Simulation summary

Compound & Symmetry & Case & Method & Bi–N nearest-neighbour bond length for charge +2 [Å] & Distance of the Bi atom from the lattice site, charge +2 [Å] & Bi–N nearest-neighbour bond length for charge +1 [Å] & Distance of the Bi atom from the lattice site, charge +1 [Å] & Bi–N nearest-neighbour bond length for charge 0 [Å] & Distance of the Bi atom from the lattice site, charge 0 [Å] \\
\hline
Al3N4Y & Cm & Bi atom occupying an Y lattice site, chemically ordered alloy & DD-RSH-CAM & 2.04 & 0.04 & 2.11 & 0.06 & 2.17 & 0.07 \\